1. alpha-GaN, P_N–P_N, charge +1, spin 1/2, about Cs symmetry, nucleus: Ga with 2 N at 1.87 Å and 2 P at 2.23 Å, 2.23 Å from the atom with the most spin: r2SCAN on HSE06 geometries (remark: this charge is never the stable one; the sign means little, as η is near 1) nuclear quadrupole coupling constant (NQCC) of gallium-69 33.1 MHz
2. beta-Ga2O3 (space group C2/m), C on O's site next to Mg on Ga's site, charge +2, spin 1/2, on the O site with 3 Ga at a mean 1.91 Å and the Ga site with 6 O at a mean 2.00 Å, about C1 symmetry, nucleus: Ga with 5 O at 1.88 to 2.05 Å, 2.49 Å from the atom with the most spin: r2SCAN on HSE06 geometries nuclear quadrupole coupling constant (NQCC) of gallium-69 25.5 MHz, Voronoi atomic spin population ρ 0.025 electrons